{"formula": "CdHg2SeTe2", "sg": "I-4m2", "case": "Sb substituting for Te, 1 in 10", "xc": "DFT-HSE06", "remark": "doubtful", "total spin moment m_s of the cell [μ_B]": 0.250, "largest atomic spin magnetic moment [μ_B]": 0.047}
{"formula": "ilmenite-type ZnSnO3", "sg": "R-3, no. 148", "case": "Y incorporated on the Sn sublattice, 1-in-8 replacement", "xc": "DFT-r2SCAN", "total spin moment m_s of the cell [μ_B]": 1, "largest atomic spin magnetic moment [μ_B]": 0.100}
{"formula": "pseudobrookite-type FeTi2O5", "case": "P incorporated on the O sublattice (next to 1 Fe and 3 Ti), 1-in-30 replacement", "xc": "DFT-PBEsol", "total spin moment m_s of the cell [μ_B]": 25, "largest atomic spin magnetic moment [μ_B]": 3.483}
{"formula": "magnesium boride (MgB4)", "sg": "Pnma, no. 62", "case": "Ta incorporated on the Mg sublattice, 1-in-8 replacement", "xc": "OFR2", "total spin moment m_s of the cell [μ_B]": 0.925, "largest atomic spin magnetic moment [μ_B]": 0.438}